Calculated properties

At the r2SCAN meta-GGA level, a substitutionally disordered alloy of Mn1.5Ti1.5AlC [Pm-3m] shows a heat of formation of -0.41 eV per atom.
At the r²SCAN+rVV10 level, C3H5AgOS2 [P21/c] shows an energy above the ground-state hull of 168 meV/atom, an E_coh per atom of 4.12 eV per atom and a theoretical density of 2.70 g/cm³.
According to DD-RSH-CAM, F on Se's site in AgCuHgSiSe4 [I-4] has a (+/0) CTL above the VBM of 1.12 eV and a donor ionization energy (+/0) of 0.00 eV.
According to r²SCAN with HSE06 band edges, Mg on the Sb site in SbP5O14 [Pnma] (defect formation energy minimized over growth conditions) (remark: further charges may be stable) has a formation energy in the 0 charge state with the Fermi level at the valence band maximum of 1.83 eV and a formation energy in the -1 charge state with the Fermi level at the valence band maximum of 3.60 eV.
According to HSE06 hybrid DFT, a H interstitial in Ba5Se4S [Immm] has a (+/−) CTL above the VBM of 1.89 eV and a (+/−) CTL below the CBM of 0.94 eV.
According to HSE06 hybrid DFT, the (001) facet of KSi2P3 [C2/c] (terminated by P over K, from the bulk band edges) has an electron affinity χ of 3.12 eV.
According to r²SCAN+rVV10 with HSE06 band edges, the In vacancy in InSiTe [R-3m] (defect formation energy minimized over growth conditions) has a formation energy in the +2 charge state with the Fermi level at the valence band maximum of 2.47 eV, a formation energy in the +1 charge state with the Fermi level at the valence band maximum of 1.85 eV, a formation energy in the 0 charge state with the Fermi level at the valence band maximum of 1.61 eV and a formation energy in the -1 charge state with the Fermi level at the valence band maximum of 1.78 eV.
At the r2SCAN meta-GGA level, the (111) facet of FeSi-type OsSi [P2_13] (terminated by half a plane of Os over 3 Si, from the bulk band edges) shows an electron affinity χ of 4.22 eV.
According to r²SCAN with HSE06 band edges, Y on Co's site in YCo3O6 [C2/m] (site 4h at 0 0.17 0.5) (remark: further charges may be stable) has an emission FWHM at room temperature for hole capture in charge state -1 of 0.53 eV.
At the r²SCAN with HSE06 band edges level, Sn on the Bi site in Bi2GeO5 [Cmc2_1] (defect formation energy minimized over growth conditions) shows a midgap formation energy of 1.46 eV.
At the r²SCAN with HSE06 band edges level, the Ga vacancy in CuAu-ordered GaAlN2 shows a (2−/3−) CTL above the VBM of 3.18 eV and a (2−/3−) CTL below the CBM of 0.99 eV.
According to r²SCAN with HSE06 band edges, N on O's site in K2Zn(H2P2O7)2·2H2O [P-1] (site 2i at 0.24 0.49 0.83, in the growth that favours it most) has a midgap formation energy of 3.02 eV.
At the r2SCAN meta-GGA level, the (011) facet of BaGeO3 [P2_12_12_1] (terminated by BaO over O) shows a surface energy of 0.77 J m⁻².
At the HSE06 hybrid DFT level, Al on the Mg site complexed with N on the O site in MgO shows a pair binding energy for EF at midgap (positive = bound) of 0.88 eV, a pair binding energy for EF at the CBM (positive = bound) of 0.88 eV and a pair binding energy for neutral pair from neutral constituents (positive = bound) of 4.98 eV.
According to HSE06 hybrid DFT, Mo_i diffusion in ZnSe (q=+3, unpaired electrons: 3) (remark: this method missed its lab check) has a 3D migration barrier of 1.55 eV.
According to r2SCAN meta-GGA, the (001) facet of TiAl3-type TaPd3 (terminated by half a plane of Pd over TaPd) has a shift of the outer Pd atoms toward the vacuum, relative to the slab midplane of -0.23 Å.
According to HSE06 hybrid DFT, Sn on Cd's site in CdSnAsP [I212121] (remark: further charges may be stable) has a (2+/+) CTL above the VBM of 0.73 eV, a (2+/+) CTL below the CBM of 0.02 eV, a (+/0) CTL above the VBM of 0.75 eV and a donor ionization energy (+/0) of 0.00 eV.
At the r²SCAN with HSE06 band edges level, F on S's site in BaCuSF [P4/nmm] (in the growth that favours it most) (remark: further charges may be stable) shows a midgap formation energy of 1.95 eV.
According to HSE06 hybrid DFT, the (010) facet of CuNi2(PO4)2 [P2_1/c] (terminated by O (out of PO2) over PO (out of PO2), Ni, O, O, Cu, O, O, Ni and PO2, from the bulk band edges) has an electron affinity χ of 6.84 eV.
According to HSE06 hybrid DFT, Cd on the Ga site complexed with Zn on the Ga site in GaP has a pair binding energy for (Cd_Ga–Zn_Ga)^{0} formed from Cd_Ga^{-} + Zn_Ga^{-} + 2 h⁺ (positive = bound) of 0.24 eV, a pair binding energy for (Cd_Ga–Zn_Ga)^{-} formed from Cd_Ga^{-} + Zn_Ga^{-} + h⁺ (positive = bound) of 0.13 eV and a pair binding energy for (Cd_Ga–Zn_Ga)^{2-} formed from Cd_Ga^{-} + Zn_Ga^{-} (positive = bound) of -0.35 eV.
At the r2SCAN meta-GGA level, the (011) facet of Sc7Pd2Se2 [Imm2] (terminated by Sc over Sc and Se) shows an avg. surface energy γs of 0.95 J m⁻² and a tensile surface stress averaged over both faces and all in-plane directions of 1.2 N/m.
According to r²SCAN with HSE06 band edges, S on the N site in Zr2ON2 [P1] (1a site, fractional coordinates 0.49, 0.8, 0.52, growth limit where the defect forms most readily) has a midgap formation energy of 1.56 eV.
At the HSE06 hybrid DFT level, the S vacancy in Hg4SeS3 [Pmn2_1] (4b site (0.25, 0.33, 0.11)) (remark: further charges may be stable) shows a (2+/+) CTL above the VBM of 0.31 eV, a (2+/+) CTL below the CBM of 0.00 eV, a (+/0) CTL above the VBM of 0.31 eV and a donor ionization energy (+/0) of 0.00 eV.
At the r2SCAN meta-GGA level, a self-trapped hole in BeGeP2 [I-42d] (remark: no self-trapped carrier was found) shows an E_trap of 0.00 eV.